{"compound": "CaMgZnAs2", "space_group": "P3m1", "system": "(10-12) surface", "method": "r²SCAN+rVV10", "surface energy per unit area [J/m2]": 0.88}
{"compound": "Dy2VO5", "space_group": "P21/c", "method": "r²SCAN+U with independent particles and r²SCAN+U's gap, at long wavelengths", "IPA birefringence Δn(0) in the static limit": 0.159, "long-wavelength refractive index (IPA)": 2.11}
{"compound": "CdGaSbTe", "space_group": "R3m", "method": "r²SCAN+rVV10", "volumetric mass density [g/cm3]": 5.72, "energy above the convex hull of competing phases [meV atom⁻¹]": 42, "atomization energy per atom [eV/atom]": 2.73}
{"compound": "Zr2InC MAX phase", "space_group": "P63/mmc", "method": "r2SCAN", "r2SCAN plasma frequency [eV]": 3.84, "r2SCAN resistivity of a square wire of width 8 nm at 300 K [micro-ohm cm]": 21.4, "electrical resistivity due to phonon scattering at 77 K, calculated with Ziman's formula and the r2SCAN functional [micro-ohm cm]": 2.02, "Drude mean free time of electrons at 300 K from the r2SCAN functional [fs]": 21.8, "temperature coefficient of the phonon-limited resistivity at 300 K in r2SCAN [% per K]": 0.393, "ratio of the largest to the smallest principal resistivity": 5.70}
{"compound": "Rb3Ta(O2)4 (rubidium tetraperoxotantalate)", "space_group": "I-42m", "method": "r2SCAN", "shear modulus μ [GPa]": 16, "tensile modulus [GPa]": 41}
{"compound": "La2YO3", "space_group": "P-3m1", "method": "r2SCAN", "width of the hyperbolic energy window [eV]": 0.00, "chroma in the L*a*b* color space": 25, "perceptual lightness L*": 88, "CIE a*": -9, "CIE b*": 24, "minimum plasma energy over polarizations [eV]": 4.57}
{"compound": "Cu3TaTe4 (copper tantalum telluride)", "space_group": "P-43m", "method": "Boltzmann equation in r²SCAN+rVV10", "coherence fraction κ_C/(κ_P + κ_C) at 300 K from r2SCAN BTE calculations [%]": 1.02, "κ_ph anisotropy ratio (max/min, 300 K, r2SCAN-BTE)": 1.00, "minimum over directions of the lattice thermal conductivity κ_l at 300 K from r2SCAN Boltzmann transport [W/(m K)]": 5.00, "average relative linewidth ⟨Γ/ω⟩ at 300 K from the r2SCAN phonon Boltzmann equation [%]": 1.03, "isotropic average of the lattice thermal conductivity tensor at 300 K (Boltzmann transport, r2SCAN meta-GGA) [W/(m K)]": 5.00}
{"compound": "chalcopyrite zinc silicon arsenide", "space_group": "I-42d", "system": "temperature: 300", "method": "PBEsol", "κ_L along the c axis at 300 K from the phonon BTE with PBEsol [W/(m K)]": 17.53, "experiment": "thermal conductivity = 0.14 W/(cm K) (300 K)"}